Calculated properties

At the r2SCAN-D4//ωB97X-D3(BJ) level, the pre-reaction complex of the gas-phase protolysis Mo(OH)<sub>2</sub>Cl<sub>2</sub> + H<sub>2</sub>O → Mo(OH)<sub>3</sub>Cl + HCl (triplet) (remark: not checked against measurements) shows an enthalpy change from the free reactants at 298 K of -91.0 kJ mol⁻¹.
At the HSE level, H interstitial near the o-HfO<sub>2</sub>(100)/a-Al<sub>2</sub>O<sub>3</sub> interface (3.5 Å into the amorphous Al2O3 from interface 1, bonded to 1 O at charge +1, bonded to 2 Al at charge -1, Fermi level at the VBM of orthorhombic HfO2, against H2 molecules) (remark: one site in one model; not checked against measurements) shows a formation energy of the defect with charge q = 0 of 2.55 eV and a formation energy of the defect with charge q = -1 of 5.02 eV.
According to r2SCAN ΔSCF, strontium at the hafnium position next to an oxygen vacancy (Sr<sub>Hf</sub>–V<sub>O</sub>) in ZrHfO<sub>4</sub> (Pc, monoclinic) (polar orthorhombic phase, Hf and Zr in alternate (001) planes, charge -2, on the O site with 2 Hf at 2.04 to 2.13 Å and 1 Zr at 2.17 Å, atom: Hf with 6 O at 2.03 to 2.24 Å, 2.2 Å from the defect) (remark: such values missed their lab check, which had only other elements; the frozen core may make Hf's shifts 10 to 20% too large) has a Hf 4f core-electron binding energy shift (ΔCEBE) relative to the pristine lattice of -0.98 eV, an initial-state term of ΔE<sub>B</sub>(Hf 4f) (defective minus perfect crystal) of -0.47 eV and a ΔE<sub>B</sub>(Hf 4f) due to final-state effects (vs. the pristine host) of -0.51 eV.
According to LDA, polar Pca2₁ HfO<sub>2</sub> with cation-site fractions of 6.25% Al and 3.12% Mo (stress-free, one quasi-random Hf29Al2MoO64 cell) (remark: not checked against measurements) has a tr(ε<sub>∞</sub>)/3 of 5.25.
At the r²SCAN level, Ga at the (11-21)[1-100] symmetric tilt grain boundary in hcp Ru (substituting for Ru 0.7 Å from the boundary plane, one solute atom per 0.84 nm²) (remark: this method missed its lab check) shows a segregation energy relative to a substitutional site in bulk Ru (negative = favorable segregation) of -0.62 eV.
At the rev-vdW-DF2 level, the reaction Ni(dmap)2* → Ni(CH3N(CH3)CHCH(CH3)O)(dmap)* + H* on Ni/Si-terminated NiSi(111) precovered with 5.2 Cl per nm² (1.54 nm² cell, dmap: 1-dimethylamino-2-propoxide) (remark: this method missed its lab check on clean surfaces' barriers; the layer rearranges into a higher form than its reference, and a lower one may exist; the search may have missed a lower arrangement of the layer) shows a reaction barrier measured from the adsorbed reactant of 1.16 eV and a transition-state energy referenced to the vapour-phase reactant of -1.55 eV.
According to transition-state theory with Eckart tunneling on ωB97M-V//ωB97X-D3(BJ), the gas-phase protolysis Ir(CH2CHCHCH2)Cp + HCOOH → Ir(CH2CHCHCH2)(HCOO) + CpH (remark: this method missed its lab check on rates) has a base-10 logarithm of the high-pressure-limit probability of reaction per collision at 100 °C of -25.1, a base-10 logarithm of the high-pressure-limit probability of reaction per collision at 200 °C of -21.0, a base-10 logarithm of the high-pressure-limit probability of reaction per collision at 300 °C of -18.2 and a base-10 logarithm of the high-pressure-limit probability of reaction per collision at 400 °C of -16.3.
According to HSE06 on r2SCAN geometries, an In atom (with a share of the trapped electrons; neighbours O at 2.05, 2.22, 2.23, 2.39 and 2.42 Å; nearest metal In at 2.95 Å; 4.48 Å from the defect) at interstitial H (charge -1; as a hydroxyl; nearest metals Ga at 2.3 Å, In at 2.7 Å, In at 2.8 Å, In at 2.9 Å and In at 3.1 Å) in a-In-Ga-O (cation ratio In:Ga = 3:1) (remark: such values missed their lab check, which had only other elements; a learned potential made the glass; metals trap two of the electrons, and in HSE06 such forms are almost never as stable as charge +1; includes a lasting rearrangement of the glass; the sign means little, as η is near 1) has a C_Q(¹¹⁵In) of 306 MHz and an electric field gradient asymmetry parameter of 0.92.
According to GGA-PBEsol, Ti diffusing along a symmetric Σ5 (210)[001] tilt boundary in BCC tungsten (remark: the same calculation in r2SCAN missed its lab check) has a vacancy-mediated migration barrier of substitutional Ti on W sites along [1-20], as an Ti–vacancy pair of 3.68 eV and a Ti interstitial/interstitialcy migration energy, [001] direction of 0.51 eV.
At the PBEsol on r2SCAN geometries level, beryllium diffusing by the vacancy mechanism in WC (P-6m2, hexagonal) (on C's site, paired with a vacancy of C) (remark: the same calculation in r2SCAN missed its lab check) shows an activation energy for diffusion with a frozen-in vacancy concentration of 2.63 eV.
At the PBEsol on rescaled r2SCAN geometries (VASP) level, interstitial Na atom at a coherent twin interface on the (111) plane of BP (F-43m, cubic) (a rotation twin, charge +1, relative to its lowest site in the bulk on the polar fault's lower-energy side) (remark: not checked against measurements; uncertain by about 0.005 eV from the potential step across the fault) shows a site energy at 0.1 Å from the fault center toward the anion face, next to 3 B and 3 P of -0.969 eV.
According to r2SCAN ΔSCF on r2SCAN+rVV10 geometries, an F atom (in C4F4; bonded to C; F-C 1.34 Å; one of 2 alike) of reacted hexafluorobutadiene (split into C4F4 (on Hf and O) and 2 × F (on Hf)) on bare (001) surface of monoclinic HfO<sub>2</sub> (coverage 0.95 per nm²) (remark: its lab check passed, but had no case like this; the surface is metastable, as it has a lower form; other products may be lower) has a F 1s BE (vs. E<sub>vac</sub> of the adsorbate-free surface, one-point calibration to experiment) of 692.67 eV.
At the PBEsol on r2SCAN geometries level, titanium at the iridium position (Ti<sub>Ir</sub>) in IrO<sub>2</sub> (P4<sub>2</sub>/mnm, tetragonal) (remark: not checked against measurements) shows a solution energy of Ti relative to bulk Ti and bulk Ir of -6.31 eV.
At the r2SCAN+rVV10 level, a polar tetragonal (P4mm) BaTiO<sub>3</sub>(001) slab between the (001) faces of two short-circuited iron electrodes (16 cation planes thick, ending in TiO2 below and BaO above, bcc Fe strained to fit the film, abrupt single-domain model, polarized away from the top interface, reached by spontaneous reversal from the opposite polarity) (remark: not checked against measurements) shows a through-thickness strain in the middle of the film relative to bulk strained to the same in-plane lattice of -0.2 % and an average out-of-plane polar cation–anion displacement in the bulk of 0.14 Å.
At the r2SCAN+rVV10 level, the Au(111)/wz-Ga<sub>0.67</sub>Sc<sub>0.33</sub>N(0001)/Au(111) heterostructure under short-circuit conditions (8 cation planes thick, ordered alloy with zigzag chains of the rarer cation, fcc Au strained to fit the film, abrupt single-domain model) (remark: not checked against measurements) shows an out-of-plane polarization P<sub>z</sub> of the film's central structure, evaluated at zero field with the nonpolar layered hexagonal phase as the reference of 112.0 μC/cm2, an electric displacement field (D) at the film midplane of 110.3 μC/cm2, a through-thickness strain in the middle of the film relative to bulk strained to the same in-plane lattice of -0.3 % and an average out-of-plane polar cation–anion displacement in the bulk of 0.58 Å.
At the LC-ωPBE-D3(BJ)/SMD//B3LYP-D4 level, Si-O bond breaking by H<sub>3</sub>PO<sub>4</sub>(aq) in SiO<sub>2</sub> modeled as a Si(OSiH<sub>3</sub>)(OH)<sub>2</sub>-OSiH<sub>3</sub> cluster (6 further explicit waters, etchant at 1 mol/L, associative path) (remark: this method missed its lab check) shows a free energy of the pre-reaction complex with respect to the isolated reactants at 25 °C of 23.6 kJ mol⁻¹, a Gibbs free energy of the first transition state (Si-O bond formation) relative to the separated reactants at 25 °C of 70.9 kJ mol⁻¹, a Gibbs free energy at 25 °C of adduct intermediate Int1 referenced to the infinitely separated reactants of 58.5 kJ mol⁻¹, a ΔG(separated reactants → TS2) at 25 °C (H transfer) of 66.6 kJ mol⁻¹, a free energy of intermediate 2 (an adduct) with respect to the isolated reactants at 25 °C of 63.0 kJ mol⁻¹ and a Gibbs free energy change from the isolated reactants to transition state 3 (silicon–oxygen bond scission) at 25 °C of 72.4 kJ mol⁻¹.